First-principles data

According to HSE06, F in an interstitial position complexed with F in an interstitial position in c-In2O3 (charge -1, spin 1/2, about C1 symmetry, nucleus: In with 6 O at 2.12 to 2.26 Å, 2.26 Å from the atom with the most spin) (remark: the isotropic part lacks core polarization) has an A_iso(¹¹⁵In) of -60.7 MHz and an anisotropic ¹¹⁵In hyperfine interaction constant b (A∥ = a + 2b) of -2.01 MHz. At the PBEsol on HSE06 geometries level, a zinc divacancy in InGaZnO4 (No. 10) (Ga and Zn ordered in rows, charge -1, spin 1/2, about C1 symmetry, nucleus: In with 6 O at 2.08 to 2.27 Å, 4.67 Å from the atom with the most spin) (remark: the isotropic part lacks core polarization) shows an A_iso(¹¹⁵In) of 2.63 MHz and an anisotropic ¹¹⁵In hyperfine interaction constant b (A∥ = a + 2b) of 1.03 MHz. According to HSE06, the In vacancy in zinc-blende InP (charge -2, spin 1/2, about C3v symmetry, nucleus: In with 4 P at 2.55 to 2.58 Å, 2.56 Å from the atom with the most spin, mean of 3 alike) (remark: the isotropic part lacks core polarization) has an A_iso(¹¹⁵In) of -94.0 MHz and an anisotropic ¹¹⁵In hyperfine interaction constant b (A∥ = a + 2b) of -2.53 MHz.